DFT results

PBEsol predicts that HfZrTi2Si8 (Cm) has a heat of formation of -0.68 eV per atom.

SevenNet-l3i5 (machine-learned potential) gives Ni2HgSi (P4/mmm) a heat of formation of -0.21 eV per atom.

PBE gives ordered In0.5Al0.5N (P3m1) a heat of formation of -0.50 eV per atom.

PBE predicts that YAlIn2N4 (Cmmm) has a heat of formation of -0.44 eV per atom.